dielectric-dependent range-separated hybrid r²SCAN gives Ga_S defect in a free-standing 2H-WS2 monolayer (remark: such values missed their lab check) a transition level ε(-1/-2) measured from the VBM of 3.07 eV, a transition level ε(-1/-2) measured down from the CBM of -0.15 eV and a charge-state transition energy E(-1/-2) on the absolute vacuum scale of -3.36 eV.
r2SCAN gives the Hf interstitial (Hf_i) in diamond cubic Si (lowest-energy configuration for each charge state) (remark: the spin is unsure) a transition level ε(+1/0) measured from the VBM of 0.57 eV, a rate of change with pressure of ET − EV for the (+1/0) level of -17 meV/GPa and a d(EC − ET)/dp, +1/0 level of -1 meV/GPa. Measurements on Si (Fd-3m) find a defect level below the conduction band of 0.4 eV (single crystal, for Hf, donor, interstitial, DLTS).
DD-RSH-CAM gives N at the O position (N_O) in ordered Hf0.5Zr0.5O2 (space group P2_1, no. 4) (ordered alloy, substitution at a 2a site surrounded by 2 zirconium, 1 hafnium and 1 oxygen atoms, on average 2.21 Å away) (remark: this method missed its lab check) a transition level ε(+4/+3) measured from the VBM of 1.68 eV, a transition level ε(+4/+3) measured down from the CBM of 5.06 eV, a transition level ε(0/-1) measured from the VBM of 2.93 eV and a transition level ε(0/-1) measured down from the CBM of 3.81 eV.
HSE06 gives Cl on Se's site in 2H-MoSe2 (space group P63/mmc) (remark: not converged with the cell's size; a charge may not be stable; this method missed its lab check) a transition level ε(0/-1) measured from the VBM of 1.37 eV and a transition level ε(0/-1) measured down from the CBM of 0.04 eV.
DD-r²SCAN predicts that N on C's site next to interstitial H in 3C-SiC (space group F-43m) (in its lowest form at each charge) (remark: the pair may not be bound; not checked against measurements) has a transition level ε(+2/0) measured from the VBM of 1.30 eV, a rate of change with pressure of ET − EV for the (+2/0) level of 0 meV/GPa and a d(EC − ET)/dp, +2/0 level of -2 meV/GPa.
DD-RSH-CAM predicts that Mo at the Y position (Mo_Y) in YAl3N4 (space group Cm, no. 8) (ordered phase of the alloy) (remark: less sure for a partly filled d or f shell) has a transition level ε(0/-1) measured from the VBM of 4.15 eV and a transition level ε(0/-1) measured down from the CBM of 0.12 eV.
DD-r²SCAN gives the vacancy-Cu pair (Va_O–Cu_Zn) in wurtzite ZnO (space group P6_3mc, no. 186) (lowest-energy configuration for each charge state) (remark: not checked against measurements) a transition level ε(+2/+1) measured from the VBM of 2.18 eV, a rate of change with pressure of ET − EV for the (+2/+1) level of -16 meV/GPa and a d(EC − ET)/dp, +2/+1 level of 31 meV/GPa.
PBEsol on r²SCAN geometries gives an excess Al atom in non-crystalline AlN (lowest-energy site per supercell, averaged over supercells) (remark: not checked against measurements; a learned potential made the glass; charge or spin leaves the guest in some cells; an electronic state is unsure) a transition level ε(+1/0) measured from the VBM of 2.08 eV.
HSE06 gives the O interstitial (O_i) in rutile MgF2 (remark: a lower state may be missing; the host's gap may be too narrow; this method missed its lab check) a transition level ε(+1/0) measured from the VBM of 1.55 eV, a transition level ε(+1/0) measured down from the CBM of 7.91 eV, a transition level ε(0/-1) measured from the VBM of 4.88 eV and a transition level ε(0/-1) measured down from the CBM of 4.58 eV.
DD-RSH-CAM predicts that W on Al's site in zinc-blende AlAs (space group F-43m) (remark: spin-orbit coupling matters here, and is left out; less sure for a partly filled d or f shell) has a transition level ε(+1/0) measured from the VBM of 1.39 eV, a transition level ε(+1/0) measured down from the CBM of 0.85 eV, a transition level ε(0/-1) measured from the VBM of 1.98 eV and a transition level ε(0/-1) measured down from the CBM of 0.26 eV.
HSE06 on r²SCAN geometries gives an excess Mo atom in non-crystalline Ga2O3 (lowest-energy site per supercell, averaged over supercells) (remark: not checked against measurements; a learned potential made the glass; an electronic state is unsure) a transition level ε(+4/+3) measured from the VBM of 2.03 eV.
HSE06 gives the C-C pair (C_i–C_i) in cubic diamond (C) (lowest-energy configuration for each charge state) a transition level ε(0/-1) measured from the VBM of 4.87 eV, a rate of change with pressure of ET − EV for the (0/-1) level of 11 meV/GPa and a d(EC − ET)/dp, 0/-1 level of -6 meV/GPa.
r²SCAN with HSE06 band edges predicts that As on O's site in ferroelectric LiTaO3 (space group R3c) (remark: the host's gap is unsure; this method missed its lab check) has a transition level ε(+3/+1) measured from the VBM of 3.83 eV, a transition level ε(+3/+1) measured down from the CBM of 1.60 eV, a transition level ε(+1/-1) measured from the VBM of 3.94 eV and a transition level ε(+1/-1) measured down from the CBM of 1.50 eV.
DD-RSH-CAM predicts that Zr at the Mo position (Zr_Mo) in 3R-MoS2 (remark: less sure for a partly filled d or f shell) has a transition level ε(-1/-2) measured from the VBM of 0.57 eV and a transition level ε(-1/-2) measured down from the CBM of 0.81 eV.
r2SCAN predicts that N on O's site in amorphous Ga-Zn oxide (Ga:Zn = 5:1) (at an O site originally bonded to Ga at 1.83 Å, Ga at 1.84 Å, Ga at 1.92 Å) (remark: a learned potential made the glass; not checked against measurements, and a related check on crystals missed; one site in one model) has a transition level ε(+1/-1) measured from the VBM of 0.42 eV.
HSE06 gives interstitial N in α-quartz SiO2 (space group P3221) (net spin 1 μB at charge -2 and 0 μB at charge -3, in a metastable form at charge -2) (remark: one charge is never the lowest (negative U); an unsure charge correction) a transition level ε(-2/-3) measured from the VBM of 5.49 eV and a transition level ε(-2/-3) measured down from the CBM of 2.33 eV.
DD-RSH-CAM gives Ag on Si's site in Si2ON2 (space group Cmc21) (remark: less sure for a partly filled d or f shell; the host's gap may be too wide) a transition level ε(-2/-3) measured from the VBM of 5.46 eV and a transition level ε(-2/-3) measured down from the CBM of 2.65 eV.
r2SCAN gives Br at the O position (Br_O) in monoclinic HfO2 (3-coordinate O site, mean O–Hf bond length 2.08 Å, spin-only moments 0 μB (charge +3) and 1 μB (charge +2)) (remark: it has rearranged away from the named sites; one charge is never the lowest (negative U); this method missed its lab check) a transition level ε(+3/+2) measured from the VBM of 0.33 eV and a transition level ε(+3/+2) measured down from the CBM of 4.26 eV.
HSE06 gives Sn at the Ta position (Sn_Ta) in B-Ta2O5 (space group C2/c, no. 15) (remark: the host's gap is unsure; not checked against measurements) a transition level ε(0/-1) measured from the VBM of 0.93 eV and a transition level ε(0/-1) measured down from the CBM of 3.83 eV.
HSE06 predicts that the Mo interstitial (Mo_i) in zinc-blende ZnTe (remark: a lower state may be missing; spin-orbit coupling matters here, and is left out; less sure for a partly filled d or f shell; a charge may not be stable; this method missed its lab check) has a transition level ε(+3/+2) measured from the VBM of 0.11 eV and a transition level ε(+3/+2) measured down from the CBM of 2.22 eV.
r²SCAN+rVV10 predicts that an in-plane V_S–V_S divacancy in free-standing monolayer 1T-HfS2 (remark: a shallow level, mostly set by the cell's size; depends on the cell's size; such values missed their lab check) has a transition level ε(+2/+1) measured from the VBM of 1.03 eV, a transition level ε(+2/+1) measured down from the CBM of 0.59 eV, a charge-state transition energy E(+2/+1) on the absolute vacuum scale of -5.68 eV, a transition level ε(+1/0) measured from the VBM of 1.38 eV, a transition level ε(+1/0) measured down from the CBM of 0.24 eV and a charge-state transition energy E(+1/0) on the absolute vacuum scale of -5.33 eV.
dielectric-dependent range-separated hybrid r²SCAN predicts that Sb on Sn's site beside a vacancy of S in free-standing monolayer 1T-SnS2 (remark: the defect holds the carrier little better than the perfect sheet does; such values missed their lab check) has a transition level ε(+2/+1) measured from the VBM of 0.50 eV, a transition level ε(+2/+1) measured down from the CBM of 3.09 eV and a charge-state transition energy E(+2/+1) on the absolute vacuum scale of -7.53 eV.
HSE06 gives Mn at the Si position (Mn_Si) in zinc-blende Si0.5Ge0.5 (atomically ordered alloy, net magnetization 3 μB/cell (q = 0), 4 μB/cell (q = -1)) (remark: may be a broken-symmetry spin state) a transition level ε(0/-1) measured from the VBM of 0.38 eV and a transition level ε(0/-1) measured down from the CBM of 0.71 eV.
r²SCAN+rVV10 with HSE06 band edges gives Co at the In position (Co_In) in ZB InP (remark: less sure for a partly filled d or f shell; this method missed its lab check) a transition level ε(0/-1) measured from the VBM of 0.19 eV and a transition level ε(0/-1) measured down from the CBM of 1.22 eV. Experimentally, InP (F-43m) has a defect level above the valence band of 0.24 eV (for Co, acceptor, isolated substitutional, DLTS and ODLTS) and a defect level above the valence band of 0.3 eV (for Co, deep acceptor, approximate).